Calculated properties

r2SCAN with HSE06 band edges predicts that the point defect O_i in NaCaSiO4H (space group P2_1, No. 4) (remark: further charges may be stable) has a ZPL position for hole capture by a center of charge -1 of 3.29 eV and a relaxation energy for hole capture in charge state -1 of 3.02 eV.
r2SCAN+rVV10 gives the (130) surface of Sr4SnSe5 (space group I4) (ending in Sr4SnSe5 over Sr4SnSe5, from the bulk band edges) an ionisation energy of 4.2 eV.
HSE06 hybrid DFT predicts that Ge vacancy in MgGeTeO6 (space group P-31c) has an E(2-/3-) - E_VBM of 3.46 eV, an E_CBM - E(2-/3-) of 1.27 eV, an E(3-/4-) - E_VBM of 3.56 eV and an E_CBM - E(3-/4-) of 1.17 eV.
r2SCAN meta-GGA predicts that the ThNaKF6(10-10) surface (space group P-3, No. 147) (half a plane of Na termination above F) has a surface energy of 0.5 J m⁻².
r2SCAN+rVV10 gives MgCd2Cl6 (space group C2/m) an energy above the convex hull of 7 meV per atom, an E_coh of 3.06 eV atom⁻¹ and a density ρ of 3.56 g cm⁻³.
r2SCAN with HSE06 band edges gives Cd on Ag's site in AgNO3 (space group R3c) (remark: further charges may be stable) an unpaired-electron count n_unp at a net charge of +1 of 0.00 and an unpaired-electron count n_unp at a net charge of 0 of 1.
r2SCAN meta-GGA gives La/V site exchange in V3LaO9 (space group P2_1/m, No. 11) (charge: 0) (remark: ends as another defect, in which an exchanged atom lies far from the site that it was given) an E_f (close antisite pair) of 3.30 eV.
r2SCAN meta-GGA predicts that the Ru4Cu3LaO12(110) surface (space group Im-3, No. 204) (2 O termination above O) has an average surface energy of the two slab faces of 1.55 J m⁻² and a mean tensile surface stress averaged over in-plane directions of 1.3 N/m.
r2SCAN+rVV10 with HSE06 band edges gives the point defect V_Zn in ZnMgSe2 (space group Cm, No. 8) (site 2a: 0.75 0 0.25) a zero-phonon line (ZPL) for electron capture at q = -1 of 1.39 eV, a lattice reorganization energy λ (e⁻ capture, initial q = -1) of 0.48 eV, a mean phonon energy of the q → q − 1 electron-capture transition with q = -1 of 22 meV, a S (Huang–Rhys, lower bound) for e⁻ capture at q = -1 of 21.5, a configuration-coordinate crossing-point barrier for electron capture by the -1 charge state of 0.44 eV and a PL band maximum ħω_max for radiative capture of a CBM electron in charge state -1 of 0.91 eV.
r2SCAN with HSE06 band edges predicts that interstitial As in LaAsO4 (space group I41/a) has an E(+/-) - E_VBM of 3.83 eV, an E_CBM - E(+/-) of 2.44 eV, an E(-/3-) - E_VBM of 4.56 eV and an E_CBM - E(-/3-) of 1.72 eV.
r2SCAN meta-GGA predicts that a neutral P vacancy in Mo5B2P (space group I4/mcm) (P-rich) has a ΔEf without atomic relaxation of 3.10 eV and a ΔM_net of 0.0 Bohr magnetons.
r2SCAN+rVV10 with HSE06 band edges predicts that In vacancy in InAlSb2 (space group I-42d) has an E(2-/3-) - E_VBM of 0.65 eV and an E_CBM - E(2-/3-) of 0.68 eV.
r2SCAN meta-GGA gives the FeB-type CuY(001) surface (space group Pnma, No. 62) (CuY termination above CuY) a surface energy of 1.2 J m⁻².
r2SCAN with HSE06 band edges gives the point defect O_i in WCa3O6 (space group P2_1/c, No. 14) (defect formation energy minimized over growth conditions) (remark: further charges may be stable) a formation energy in the +2 charge state with the Fermi level at the valence band maximum of -0.12 eV, a formation energy in the +1 charge state with the Fermi level at the valence band maximum of 0.74 eV, a formation energy in the 0 charge state with the Fermi level at the valence band maximum of 2.03 eV, a formation energy in the -1 charge state with the Fermi level at the valence band maximum of 5.01 eV and a formation energy in the -2 charge state with the Fermi level at the valence band maximum of 7.90 eV.
DD-RSH-CAM gives the point defect In_Cd in CdMgSi2P4 (space group I-4, No. 82) an E(+/0) - E_VBM of 2.16 eV and an E_CBM - E(+/0) of 0.04 eV.
r2SCAN meta-GGA predicts that the TiZrPb2O6(11-20) surface (space group R3m, No. 160) (O termination above half a plane of O and Pb2ZrTiO2) has a lowest empty surface level below the bottom of the conduction band of 0.20 eV and an average surface stress (fxx + fyy)/2 (positive in tension) of 1.0 N/m.
r2SCAN+rVV10 with HSE06 band edges predicts that the point defect V_Se in SnMgAg2Se4 (space group I-4, No. 82) (remark: further charges may be stable) has a zero-phonon line (ZPL) for electron capture at q = +1 of 1.05 eV, a lattice reorganization energy λ (e⁻ capture, initial q = +1) of 0.40 eV, a mean phonon energy of the q → q − 1 electron-capture transition with q = +1 of 17 meV, a S (Huang–Rhys, lower bound) for e⁻ capture at q = +1 of 23.7, a configuration-coordinate crossing-point barrier for electron capture by the +1 charge state of 0.25 eV and a PL band maximum ħω_max for radiative capture of a CBM electron in charge state +1 of 0.64 eV.
r2SCAN meta-GGA predicts that the Ti8C5(01-12) surface (space group R-3m, No. 166) (Ti4C3 termination above Ti4C2) has a work function of 4.0 eV.
r2SCAN meta-GGA predicts that the C15 Cu2Mg(111) surface (half a plane of Cu termination above Mg) has a surface energy of 1.5 J m⁻².
r2SCAN meta-GGA predicts that the WHoB4(010) surface (space group Pbam, No. 55) (B termination above B and Ho) has a work function of 4.4 eV.
r2SCAN meta-GGA gives the (10-11) surface of Ni3Cu (space group P-6m2) (ending in Ni over Ni and Cu and, on the other side, ending in Ni over Cu) an average surface energy of the two slab faces of 2.15 J m⁻² and a mean tensile surface stress averaged over in-plane directions of 1.8 N/m.
r2SCAN on a learned potential's paths gives Y vacancy (V_Y) diffusion in Y4C5 (space group Pbam, No. 55) (path: the easiest that leads in all three directions) a 3D migration barrier of 2.47 eV.
r2SCAN+rVV10 with HSE06 band edges predicts that the point defect Al_Sb in AlSb (space group F-43m, No. 216) (remark: further charges may be stable) has an emission FWHM at 300 K for hole capture in charge state -2 of 0.24 eV.
r2SCAN meta-GGA gives 3R β-CuSCN a distance between the nearest carbon and nitrogen atoms of 1.16 angstrom, a distance between the nearest carbon and sulfur atoms of 1.66 angstrom and a distance between the nearest copper and nitrogen atoms of 1.88 angstrom.